First-principles data

Task: estimate the LAK result for F_O in orthorhombic Hf0.5Zr0.5O2 between TiN(111) electrodes with 5.6 extra O per nm² (N = 6.3×10¹³ cm⁻², 2.0 Å from the electrode's outermost plane at interface 1, site with 2 Hf and 3 Ti bonds) (remark: one site in one model; the defect moves or rebonds away from this site).
Answer: Bader electrons gained by the electrode from the defect 0.38 and Bader charge on F -0.86 e

Q: What does HSE06 give for an O vacancy in a stack of monoclinic HfO2(010) between TiN(001) electrodes with 7.5 more O per nm² (4.4 Å from the electrode's outer plane at interface 2, in the monoclinic HfO2, at a site bonded to 3 Hf, 9.4×10¹³ per cm²) (remark: one site in one model)?
A: The Bader electrons gained by the electrode from the defect is 0.76 and the d_min(Hf–Hf) across the vacancy is 3.68 Å.

Task: estimate the LAK result for interstitial H in a stack of monoclinic HfO2(010) between W(110) electrodes with 5.6 more O per nm² (1.3 Å from the outermost electrode layer at interface 1, areal density 9.4×10¹³ cm⁻²) (remark: one site in one model).
Answer: Bader electrons gained by the electrode from the defect -0.52 and Bader charge on H -0.56 e

Task: estimate the r2SCAN result for an O vacancy in a Ti3AlC(001)/amorphous HfO2/Ti3AlC(001) stack (in a-HfO2, 6.1 Å from the outermost atomic plane of the electrode at interface 1, coordinated by 3 Hf, 7.2×10¹³ cm⁻²) (remark: one site in one model).
Answer: Bader electrons gained by the electrode from the defect 0.05 and d_min(Hf–Hf) across the vacancy 3.10 Å

Q: What does LAK give for H on O's site in a stack of amorphous Al2O3 between Mo(110) electrodes (8.8 Å from the electrode's outer plane at interface 1, in the amorphous Al2O3, at a site bonded to 3 Al, 8.9×10¹³ per cm²) (remark: one site in one model; the defect moves or rebonds away from this site; unstable Bader basins)?
A: The Bader electrons gained by the electrode from the defect is 0.30 and the Bader charge on H is -0.81 e.

Q: What does LAK give for an O vacancy in a TaN(001)/amorphous HfO2/TaN(001) stack (in a-HfO2, 3.8 Å from the outermost atomic plane of the electrode at interface 1, coordinated by 3 Hf, 8.0×10¹³ cm⁻²) (remark: one site in one model)?
A: The Bader electrons gained by the electrode from the defect is 0.01.

Q: What does LAK give for oxygen vacancy in W(110)/amorphous Al2O3/W(110) capacitor stack (N = 8.8×10¹³ cm⁻², 1.4 Å from the electrode's outermost plane at interface 1, site with 1 Al and 3 W bonds) (remark: one site in one model; unstable Bader basins)?
A: The Bader electrons gained by the electrode from the defect is 0.99.

Q: What does r2SCAN give for interstitial H in a stack of amorphous ZrO2 between TiN(001) electrodes (1.8 Å from the electrode's outer plane at interface 1, 8.6×10¹³ per cm²) (remark: one site in one model)?
A: The Bader electrons gained by the electrode from the defect is 0.27, the shortest bond distance from the H atom, to a neighboring Ti is 1.95 Å and the Bader charge on H is -0.61 e.